Calculated properties

Crystal; Case; Functional; Remark; Result
Ca-doped polar orthorhombic HfO2 (Pca2₁) with Ca on 6.25% of cation sites and charge-compensating vacancies on 3.12% of O sites; (001)-oriented film, ε = 0% (biaxial), one Hf30Ca2O62 special quasirandom structure, monodomain, x1 along the long cell axis, x3 along P referenced to fluorite; LDA; not checked against measurements; "stiffness matrix element C11 389 GPa; stiffness matrix element C22 382 GPa; stiffness matrix element C33 384 GPa; stiffness matrix element C23 134 GPa; stiffness matrix element C13 133 GPa; stiffness matrix element C12 162 GPa"
polar orthorhombic (Pca21) ZrO2 with Ca on 3.12% of the cation sites and compensating vacancies on 1.56% of the O sites; (001) film at +1% biaxial strain, one quasi-random Zr31CaO63 cell, single domain, axis 1 the long one and 3 along the polarization as counted from fluorite; LDA; not checked against measurements; "stiffness matrix element C11 351 GPa; stiffness matrix element C22 372 GPa; stiffness matrix element C33 353 GPa; stiffness matrix element C23 123 GPa; stiffness matrix element C13 116 GPa; stiffness matrix element C12 137 GPa"
wurtzite AlN with Mg on 12.5% of the cation sites and Hf on 12.5% of the cation sites, with the dopants confined to every second basal plane; stress-free, Al36Mg6Hf6N48 cell, single domain; HSE06; not checked against measurements; "stiffness matrix element C11 330 GPa; stiffness matrix element C12 134 GPa; stiffness matrix element C13 118 GPa; stiffness matrix element C33 285 GPa; stiffness matrix element C44 99 GPa"
wz-Al0.75Sc0.25N with Si and compensating vacancies on 6.25% and 2.08% of the cation lattice sites, respectively; single-domain (0001) epitaxial film, -1% biaxial strain, alloy modeled by one Al32Sc12Si3N48 SQS; LDA; not checked against measurements; "stiffness matrix element C11 328 GPa; stiffness matrix element C12 159 GPa; stiffness matrix element C13 126 GPa; stiffness matrix element C33 248 GPa; stiffness matrix element C44 91 GPa"
Ga/Y co-substituted wurtzite AlN with cation-site fractions of 16.7% Ga and 16.7% Y; zero stress, single Al32Ga8Y8N48 SQS, monodomain state; r²SCAN+rVV10; not checked against measurements; "stiffness matrix element C11 307 GPa; stiffness matrix element C12 139 GPa; stiffness matrix element C13 116 GPa; stiffness matrix element C33 294 GPa; stiffness matrix element C44 90 GPa"
Sr-doped polar orthorhombic ZrO2 (Pca2₁) with Sr on 3.12% of cation sites and charge-compensating vacancies on 1.56% of O sites; (111)-oriented film, ε = -3% (biaxial), one Zr31SrO63 special quasirandom structure, monodomain, x1 along the long cell axis, x3 along P referenced to fluorite; r²SCAN; not checked against measurements; "stiffness matrix element C11 399 GPa; stiffness matrix element C22 370 GPa; stiffness matrix element C33 355 GPa; stiffness matrix element C23 119 GPa; stiffness matrix element C13 129 GPa; stiffness matrix element C12 165 GPa"
Mg/Hf co-substituted wurtzite AlN with cation-site fractions of 8.33% Mg and 8.33% Hf; single-domain (0001) epitaxial film, +3% biaxial strain, alloy modeled by one Al40Mg4Hf4N48 SQS; LDA; not checked against measurements; "stiffness matrix element C11 309 GPa; stiffness matrix element C12 114 GPa; stiffness matrix element C13 121 GPa; stiffness matrix element C33 193 GPa; stiffness matrix element C44 120 GPa"
wurtzite AlN with compensating vacancies on 2.08% of the cation sites and compensating vacancies on 2.08% of the N sites; stress-free, Al47N47 cell, single domain; LDA; -; "stiffness matrix element C11 360 GPa; stiffness matrix element C12 137 GPa; stiffness matrix element C13 106 GPa; stiffness matrix element C33 327 GPa; stiffness matrix element C44 106 GPa"
Gd-doped polar orthorhombic HfO2 (Pca2₁) with Gd on 6.25% of cation sites and charge-compensating vacancies on 1.56% of O sites; (111)-oriented film, ε = -3% (biaxial), one Hf30Gd2O63 special quasirandom structure, monodomain, x1 along the long cell axis, x3 along P referenced to fluorite; r²SCAN; not checked against measurements; "stiffness matrix element C11 422 GPa; stiffness matrix element C22 412 GPa; stiffness matrix element C33 408 GPa; stiffness matrix element C23 143 GPa; stiffness matrix element C13 146 GPa; stiffness matrix element C12 180 GPa"
Y-doped polar orthorhombic HfO2 (Pca2₁) with Y on 12.5% of cation sites and charge-compensating vacancies on 3.12% of O sites; (001)-oriented film, ε = 0% (biaxial), one Hf28Y4O62 special quasirandom structure, monodomain, x1 along the long cell axis, x3 along P referenced to fluorite; r²SCAN+rVV10; not checked against measurements; "stiffness matrix element C11 352 GPa; stiffness matrix element C22 386 GPa; stiffness matrix element C33 391 GPa; stiffness matrix element C23 134 GPa; stiffness matrix element C13 118 GPa; stiffness matrix element C12 150 GPa"
wurtzite GaN with Li on 12.5% of the cation sites and Nb on 12.5% of the cation sites; stress-free, one quasi-random Ga36Li6Nb6N48 cell, single domain; r²SCAN; "not checked against measurements; the gap is narrow, which makes responses unsure"; "stiffness matrix element C11 275 GPa; stiffness matrix element C12 123 GPa; stiffness matrix element C13 85 GPa; stiffness matrix element C33 225 GPa; stiffness matrix element C44 79 GPa"
polar orthorhombic (Pca21) HfO2 with 6.25% Si on the cation sites, the dopants filling adjacent cation planes in turn, normal to the b axis; mechanically free, Hf30Si2O64 cell, monodomain, long axis as 1, polarization as 3, sign of P taken from the fluorite reference; HSE06; "not checked against measurements; the polar phase is strongly distorted; linear only in small strains"; "stiffness matrix element C11 255 GPa; stiffness matrix element C22 428 GPa; stiffness matrix element C33 419 GPa; stiffness matrix element C23 152 GPa; stiffness matrix element C13 98 GPa; stiffness matrix element C12 116 GPa"
Ca/Zr co-substituted wurtzite AlN with cation-site fractions of 8.33% Ca and 8.33% Zr; single-domain (0001) epitaxial film, +1% biaxial strain, alloy modeled by one Al40Ca4Zr4N48 SQS; r²SCAN; not checked against measurements; "stiffness matrix element C11 314 GPa; stiffness matrix element C12 126 GPa; stiffness matrix element C13 112 GPa; stiffness matrix element C33 266 GPa; stiffness matrix element C44 104 GPa"
wurtzite GaN with B on 12.5% of the cation sites; stress-free, one quasi-random Ga42B6N48 cell, single domain; r²SCAN+rVV10; not checked against measurements; "stiffness matrix element C11 391 GPa; stiffness matrix element C12 141 GPa; stiffness matrix element C13 108 GPa; stiffness matrix element C33 414 GPa; stiffness matrix element C44 107 GPa"
polar orthorhombic (Pca21) ZrO2 with Sr on 3.12% of the cation sites and W on 3.12% of the cation sites; zero stress, single Zr30SrWO64 SQS, single domain, axis 1 ∥ long axis, axis 3 ∥ P (fluorite reference); r²SCAN; not checked against measurements; "stiffness matrix element C11 287 GPa; stiffness matrix element C22 363 GPa; stiffness matrix element C33 354 GPa; stiffness matrix element C23 118 GPa; stiffness matrix element C13 80 GPa; stiffness matrix element C12 109 GPa"
Ca/Zr co-substituted wurtzite Al0.75Sc0.25N with cation-site fractions of 8.33% Ca and 8.33% Zr; zero stress, single Al28Sc12Zr4Ca4N48 SQS, monodomain state; LDA; not checked against measurements; "stiffness matrix element C11 273 GPa; stiffness matrix element C12 156 GPa; stiffness matrix element C13 138 GPa; stiffness matrix element C33 166 GPa; stiffness matrix element C44 94 GPa"